Calculated properties

TiO2 in the rutile structure with Si occupying 1 of the Ti sites in 8 formula units, (101) film coherently strained to SnO2, space group P1 / r2SCAN+rVV10 (remark: not checked against measurements) / mean bond length of Ti 1.937 Å / shortest bond of Ti 1.818 Å / effective coordination number of Ti 5.1 / largest displacement of Ti from its ideal site 0.28 Å / mean bond length of Si 1.746 Å / shortest bond of Si 1.695 Å
TiO2 in the rutile structure with Hf occupying 2 of the Ti sites in 8 formula units, stress-free P1 structure, one SQS configuration / r2SCAN+rVV10 (remark: not checked against measurements) / mean bond length of Ti 1.957 Å / shortest bond of Ti 1.893 Å / effective coordination number of Ti 5.8 / largest displacement of Ti from its ideal site 0.13 Å / mean bond length of Hf 2.061 Å / shortest bond of Hf 2.031 Å
TiO2 in the rutile structure with Te occupying 3 of the Ti sites in 8 formula units, stress-free C2 structure, one SQS configuration / r2SCAN+rVV10 (remark: not checked against measurements) / mean bond length of Ti 1.937 Å / shortest bond of Ti 1.825 Å / effective coordination number of Ti 5.2 / largest displacement of Ti from its ideal site 0.43 Å / mean bond length of Te 1.992 Å / shortest bond of Te 1.890 Å
anatase polymorph of TiO2 with 2 O-site vacancies and substitution of 2 Ti by Ca per 8 formula units, lowest in energy of the arrangements tried, relaxed to σij = 0, P-1 space group / r2SCAN+rVV10 (remark: not checked against measurements; the anatase cell is probably only metastable; the anatase cell is partly reconstructed) / mean bond length of Ti 1.869 Å / effective coordination number of Ti 4.4 / mean bond length of Ca 2.306 Å / effective coordination number of Ca 5.9
Ba-doped, O-deficient anatase TiO2 (1 Ba_Ti + 1 V_O in 16 f.u.), lowest in energy of the arrangements tried, cell shape and volume relaxed, space group P1 / r2SCAN+rVV10 (remark: not checked against measurements; the anatase cell is partly reconstructed) / mean bond length of Ti 1.933 Å / effective coordination number of Ti 5.6 / mean bond length of Ba 2.635 Å / effective coordination number of Ba 6.6
brookite TiO2 with 1 Al for Ti and 1 F for O in 16 formula units, lowest arrangement found, stress-free, space group P1 / r2SCAN+rVV10 (remark: not checked against measurements; the brookite cell's phonons weren't tested) / mean bond length of Ti 1.939 Å / effective coordination number of Ti 5.7 / mean bond length of Al 1.893 Å / effective coordination number of Al 6
In/P co-substituted rutile TiO2 (1 In and 1 P per 8 f.u., each replacing one Ti), energetically most favorable arrangement found, stress-free monoclinic cell (Cm) / r2SCAN+rVV10 (remark: not checked against measurements) / mean bond length of Ti 1.939 Å / shortest bond of Ti 1.813 Å / effective coordination number of Ti 5.5 / largest displacement of Ti from its ideal site 0.18 Å / mean bond length of P 1.659 Å / shortest bond of P 1.575 Å
anatase (TiO2)_8 containing 1 substitutional Hf at Ti positions, (101) epitaxial film at a biaxial misfit strain of 0%, P-42m phase / r2SCAN+rVV10 (remark: not checked against measurements) / mean bond length of Ti 1.949 Å / shortest bond of Ti 1.900 Å / effective coordination number of Ti 5.9 / largest displacement of Ti from its ideal site 0.07 Å / mean bond length of Hf 2.047 Å / shortest bond of Hf 2.026 Å